LDA run on HT-clinoenstatite MgSiO₃ finished: shortest distance from Mg to another atom = 1.984 Å